{"compound": "MgFeO2", "space_group": "P4/mmm", "method": "RPA@r2SCAN", "ΔH_mix relative to FeO (Fm-3m) and MgO (Fm-3m) [meV atom⁻¹]": 44.82}